We ran PET-OMAD-S (machine-learned potential) on BaZnGe [P6₃/mmc] and found that its enthalpy of formation is -0.49 eV atom⁻¹.

When a Zr-for-Ti substitution in Ti₂Si₃ [P6₃/mmc] (1 in 16) is calculated with vdW-DF-C09 (remark: doubtful: it includes the strain energy of another functional's geometry), the substitution energy E_sub is -0.26 eV.

When the (100) surface of LaNiSiN [P4/nmm] (9.5 Å film) is calculated with BEEF-vdW, the work function φ is 3.37 eV.

When a P-for-N substitution in Ta₄Al₂CN [P3̄m1] (1 in 4) is calculated with WC, the electronic DOS in a window of about ±0.4 eV centered on the Fermi energy is 0.330 states/eV per atom.

When Ni₃Pt₅Pd₆Al₂ [C2] is calculated with GGA-PBEsol (remark: doubtful), the magnetic moment per atom is 0.17 Bohr magnetons per atom.

We ran r²SCAN+D3(BJ) on an As-for-Se substitution (site 4 of 5) in Zr₂Pt₃Se₁₀ [P3̄m1] (1 in 30) and found that its electronic DOS in a window of about ±0.4 eV centered on the Fermi energy is 0.144 states/eV per atom.

We ran r²SCAN on Zn₂InSiAs₄ [Fmm2] and found that its electronic DOS in a window of about ±0.4 eV centered on the Fermi energy is 0.383 states/eV per atom.

We ran GGA-PBEsol on Sc2SbSe [C2/m] and found that its computed band gap E_g is 0.00 eV.

When neutral antisite Nb on the Ti sublattice in TiNbAu [P4/nmm] (24-atom cell, from the pure elements) is calculated with GGA-PBEsol, the defect formation energy is 0.53 eV.

In the lab, CuSbS2 (Pnma) shows an ionisation energy of 4.98 eV (thermally treated, after in vacuo surface cleaning, residual Na and oxide, XPS). We ran SOGGA on the (110) surface of CuSbS2 [C2/c] (4.9 Å film) and found that its E_vac − E_VBM is 4.86 eV.

When an Ag-for-Pb substitution (5-fold site) in Pb₃CdS₄ [Imm2] (1 in 9) is calculated with rev-vdW-DF2 (remark: doubtful: it includes the strain energy of another functional's geometry), the substitution energy E_sub is 1.47 eV.

We ran r²SCAN on the (110) surface of HfRuSb [F4̄3m] (17.7 Å film) and found that its work function φ is 4.06 eV.

We ran PET-OMAD-S (machine-learned potential) on an Au-for-Cd substitution (site 1 of 5) in Cd₅ZnSe₆ [P1] (1 in 10) and found that its substitution energy E_sub is 1.89 eV.

When the (112̄0) surface of Y₂CF₂ [P3̄m1] (10.9 Å film) is calculated with MS1, the E_vac − E_VBM is 2.99 eV.

We ran r²SCAN on a Co-for-Ir substitution (site 3 of 3) in VCr₄Ir₅ [P4/mmm] (20% Co) and found that its cell length a is 2.644 Å, its unit-cell parameter c is 18.08 Å, its average bond length at the dopant site (12 nearest neighbors) is 2.544 Å and its per-atom volume change ΔV/V_0 is -3.141 %.

We ran r²SCAN on the (100) surface of ZrTiAs [I4/mmm] (7.5 Å film) and found that its mean NN distance is 2.703 Å, its height difference between the highest and lowest nuclei in the film is 5.893 Å and its shortest interatomic contact is 2.666 Å.